{"formula": "gaseous Sr(O2CH)2", "case": "name: bis(formato)strontium", "xc": "ωB97M-V//ωB97X-D3(BJ)", "remark": "not checked against measurements", "vertical ionization energy [eV]": 10.60, "AIE (cation rearranges) [eV]": 9.59, "adiabatic electron affinity [eV]": 0.29, "vertical detachment energy (VDE) of the anion [eV]": 0.57}
{"formula": "cubic diamond (carbon)", "case": "Ru at a substitutional site, spin state with total moment 0 μB for defect charge 0 and 1 μB for defect charge -1", "xc": "DFT-HSE06", "remark": "from an extrapolated curve; such barriers missed their lab check, and real ones can be far lower", "ΔE_b for electron capture, q = 0 (classical, from potential energy curves along the configuration coordinate) [eV]": 0.02}
{"formula": "amorphous SiO2 with 4.1 OH/nm²", "case": "reaction O-H* + Mo(NMe2)4 → O-Mo(NMe2)3* + HNMe2 (Mo(NMe2)4 = tetrakis(dimethylamido)molybdenum), in-plane cell area 1.45 nm²", "xc": "optB88-vdW//r²SCAN+rVV10", "remark": "not checked against measurements; a structure isn't fully relaxed; one patch of a glass that a learned potential made; the slab has a lower form", "energy of the adsorbed products relative to the separated reactants [eV]": -1.95, "energy required to desorb the gaseous product [eV]": 0.60}
{"formula": "half-monolayer (2×1) phase of O in triply coordinated sites on Mo(110)", "case": "C atom (in C2H6N; bonded to 3 H and N; one of 2 alike) of the adsorbed product of the step SiMe3(NMe2) → SiMe3* + NMe2*, θ = 0.89 nm⁻²", "xc": "RPBE ΔSCF on r²SCAN+rVV10 geometries", "remark": "its lab check passed, but had no case like this; the product may have lower forms", "C 1s binding energy (referenced to the Fermi level, calibrated to one measured line) [eV]": 285.16}
{"formula": "beta-trisilicon tetranitride", "sg": "No. 176", "case": "Al substitutional on Si complexed with a Si antisite on the N site, charge +2, C1 symmetry, local vibrational mode: the 3rd highest of 3, mostly of atoms other than the defect's Al, in a phonon gap", "xc": "PBEsol at r²SCAN's lattice", "remark": "its lab check passed, but had no case like this; may lie within the host's longitudinal optical band", "vibrational frequency in the harmonic approximation [cm⁻¹]": 773}
{"formula": "In vacancy with one extra H atom near the interface between (001)-oriented bixbyite In2O3 and an amorphous Al2O3 overlayer", "case": "distance to interface 1: 3.7 Å, bixbyite In2O3 side", "xc": "DFT-HSE06", "remark": "one site in one model", "total spin magnetisation in charge state 0 [μ_B]": 0.00, "shortest bond length of the H atom, to O, charge state 0 [Å]": 0.971, "IAO atomic charge of H for the defect in charge state 0 [e]": 0.41}
{"formula": "amorphous 1:3:6 indium-gallium-zinc oxide", "case": "O atom (of a hydroxyl; neighbours Ga at 1.89 Å (which has 3 O), Ga at 1.95 Å (4 O); H at 0.988 Å; 0.99 Å from the defect) at an O vacancy holding two H (charge +2; as one H on metal and a hydroxyl; the missing O was bonded to 1 Ga and 3 Zn; nearest metals Ga at 1.7 Å, Zn at 2.0 Å, Zn at 2.1 Å, Zn at 2.4 Å and Ga at 3.3 Å)", "xc": "r²SCAN ΔSCF", "remark": "a learned potential made the glass; includes a lasting rearrangement of the glass; without the cell's charged background, about 0.2 eV higher per unit of positive charge", "O 1s binding energy relative to the average for oxygen in the defect-free film [eV]": 1.89}
{"formula": "Pt grown pseudomorphically on Ag(110)", "xc": "rev-vdW-DF2", "remark": "the same calculation in r2SCAN+rVV10 missed its lab check on wetting; the program warned about an electronic state", "monolayer binding energy per adatom, relative to atoms in vacuum, for the first ML (> 0 if bound) [eV]": 5.17}
{"formula": "oxygen vacancy (V_O) in amorphous indium zinc oxide with In:Zn = 1:1", "case": "162-atom supercell, sample 2, E_F at the CBM, referenced to ½O2", "xc": "DFT-HSE06", "remark": "a learned potential made the glass; not checked against measurements", "ΔE_f of the most stable configuration among the sites, q = +2 [eV]": 1.52, "ΔE_f of the most stable configuration among the sites, q = 0 [eV]": 2.00}
{"formula": "H-covered Si(111) surface, apart from the reacting sites", "case": "reaction SiH4(g) → SiH3* + H* (dissociative adsorption) at two neighbouring top atoms (bare Si and bare Si), in-plane supercell area 1.15 nm²", "xc": "rev-vdW-DF2//r²SCAN+rVV10", "remark": "not checked against measurements", "adsorption energy prior to reaction, negative for binding [eV]": -0.24, "reaction energy relative to the separated reactants [eV]": -2.51}
{"formula": "amorphous InGaZnO4 with 6.9 OH/nm²", "case": "reaction O-H* + HfCl4 → O-HfCl3* + HCl (first ligand exchange), in-plane supercell area 1.16 nm²", "xc": "transition-state theory on rev-vdW-DF2//r²SCAN+rVV10", "remark": "r2SCAN+rVV10 missed its lab check on barriers; a more strongly bound state lies off this path; one patch of a glass that a learned potential made; the products lie above the transition state", "log10 k (s⁻¹) for barrier crossing from the adsorbed state, 100 °C": 1.1, "log10 k (s⁻¹) for barrier crossing from the adsorbed state, 200 °C": 3.6, "log10 k (s⁻¹) for barrier crossing from the adsorbed state, 300 °C": 5.2, "log10 k (s⁻¹) for barrier crossing from the adsorbed state, 400 °C": 6.3}
{"formula": "Ir(CO)3/IrAl(110) with mixed Al/Ir termination", "xc": "r²SCAN+rVV10//rev-vdW-DF2", "remark": "the same calculation in rev-vdW-DF2 missed its lab check", "formation energy (reference phases: Ir(s), CH4(g), H2O(g), H2(g)) [eV]": 4.26}
{"formula": "aqueous [Cu(CH3S)(H2O)4]⁺", "case": "square pyramidal, doublet, ligand bound by 1 thiol S; ligand, in any protonation state: methanethiolate", "xc": "ωB97M-V/SMD//B3LYP-D4 with no outer waters", "HOMO energy [eV]": -8.308, "LUMO energy (may be a diffuse state) [eV]": -1.025, "ΔG_solv (implicit solvent) [kJ mol⁻¹]": -332.7, "total dipole moment (COM origin) [D]": 11.65}
{"formula": "CuAl2 (copper dialuminide)", "sg": "No. 140", "case": "isolated 0.57 nm thick (110) slab, 5-layer slab, Al-terminated on both sides, outermost Al–Al interlayer spacing 1.35 Å before relaxation", "xc": "RPBE on rescaled r²SCAN geometries", "remark": "this method missed its lab check on elements' work functions", "work function [eV]": 4.28}
{"formula": "charge-compensated La/Ce co-doped polar orthorhombic ZrO2 (Pca2_1) with La on 6.25% and Ce on 3.12% of cation sites and vacancies on 1.56% of O sites", "case": "stress-free, one SQS (Zr29La2CeO63), homogeneous switching, polar layers become spacers and spacers become polar", "xc": "r²SCAN+rVV10", "remark": "not checked against measurements", "energy barrier for polarization reversal [meV per formula unit]": 33.0, "energy of the switched state referenced to the as-built state, dopants staying on the same sites [meV per formula unit]": 17.7, "½ΔP on switching, c-axis component [μC/cm2]": 44.0}
{"formula": "C3≡Si• center with its central Si replaced by P near the polar-face 4H-SiC/SiO2 interface", "case": "4H-SiC(0001) Si-face/SiO2, interface no. 1, 0.8 Å on the semiconductor side", "xc": "TASK", "remark": "one site in one model; the same calculation in HSE06 missed its lab check", "trap energy E_T − E_V for the +1/0 transition, with E_V of 4H-SiC [eV]": 0.61}
{"formula": "delta-dinickel silicide", "case": "monocrystalline with (111) top facet, current flow along [1-10], zero surface specularity", "xc": "r²SCAN + a Boltzmann size-effect model", "remark": "not checked against measurements; its bulk resistivity comes from a calculation that missed its lab check", "film resistivity ρ at t = 5 nm, T = 295 K [μΩ-cm]": 29.6, "film resistivity ρ at t = 10 nm, T = 295 K [μΩ-cm]": 23.2, "film resistivity ρ at t = 20 nm, T = 295 K [μΩ-cm]": 19.9}
{"formula": "polar orthorhombic (Pca21) ZrO2 with Ba on 3.12% of the cation sites and compensating vacancies on 1.56% of the O sites", "case": "(001)-oriented film at -2% epitaxial strain, biaxial, one Zr31BaO63 special quasirandom structure, uniform switching in which polar layers become spacers and vice versa", "xc": "DFT-r2SCAN", "remark": "the same calculation in r2SCAN+rVV10 missed its lab check; real films switch at far lower fields", "homogeneous-switching coercive field from the path's steepest slope, forward [MV/cm]": 10.8, "E_c (intrinsic, max. path slope, backward) [MV/cm]": 7.9}
{"formula": "zinc blende AlN with Er on 25% of the cation sites", "case": "stress-free, one quasi-random Al36Er12N48 cell", "xc": "DFT (LDA)", "remark": "not checked against measurements", "ΔE vs. wurtzite (B4) [meV per formula unit]": 106.3}
{"formula": "amorphous Al2O3 with 7.2 OH/nm²", "case": "reaction [C4H10O3Si]H* + MoO2Cl2 → [C4H10O3Si]MoO2Cl* + HCl at a full inhibitor layer of butyltrihydroxysilane (bound by Si(nBu)(OH)3 + OH* → SiC4H11O3* + H2O; 3.6 per nm²), less one molecule per cell,, A = 1.11 nm², P = 10 Pa", "xc": "transition-state theory on HSE06-D3(BJ)//r²SCAN+rVV10", "remark": "not checked against measurements; an unconfirmed saddle; one patch of a glass that a learned potential made; the reference layer relaxed to a lower form; the separated products may be too high; the slab has a lower form; with estimated vibrations", "common logarithm of the net per-site reaction rate in s⁻¹ at 250 °C, competition from other reactions ignored": -1.1, "common logarithm of the net per-site reaction rate in s⁻¹ at 400 °C, competition from other reactions ignored": -0.9, "common logarithm of the net per-site reaction rate in s⁻¹ at 550 °C, competition from other reactions ignored": -0.7}
{"formula": "tetragonal (P42/nmc) ZrO2 co-doped with 3.12 at.% Ba and 6.25 at.% Ta (cation basis)", "case": "zero stress, one Zr29Ta2BaO64 special quasirandom structure (SQS)", "xc": "DFT-r2SCAN", "remark": "the same calculation in r2SCAN+rVV10 missed its lab check; the tetragonal cell is distorted, and is tetragonal only on average", "tr(ε^S)/3 (static, relative)": 52.0, "lowest eigenvalue of the clamped static dielectric tensor": 19.6, "middle principal static relative permittivity at fixed strain": 64.2, "largest eigenvalue of the static dielectric tensor at fixed strain": 72.1}
{"formula": "process H2O2 + SiHF2(OH) → H2O + SiF2(OH)2 in the aqueous phase", "case": "in pure water, 1 M undissociated molecules, continuum solvation only", "xc": "r²SCAN-D4/SMD//B3LYP-D4", "remark": "checked against only a few measurements", "ΔG at 25 °C [kJ mol⁻¹]": -443.0}
{"formula": "EtOH adsorbed on hydroxylated monoclinic HfO2(001), with 7.6 bridging OH per nm²", "case": "coverage 0.95 per nm², intact", "xc": "r²SCAN+rVV10", "remark": "not checked against measurements", "ΔE_ads (negative means binding) [eV]": -1.22}
{"formula": "intermetallic LaAuSn", "sg": "No. 186", "case": "structure optimized with r2SCAN", "xc": "DFT-HSE06", "remark": "its Fermi surface is small, so slight doping could change this greatly", "areal ballistic conductance for transport normal to the (0001) plane [×10¹⁵ S/m²]": 0.0232, "areal ballistic conductance for transport normal to the (10-10) plane [×10¹⁵ S/m²]": 0.0367, "areal ballistic conductance for transport normal to the (11-20) plane [×10¹⁵ S/m²]": 0.0368, "areal ballistic conductance for transport normal to the (10-11) plane [×10¹⁵ S/m²]": 0.0344}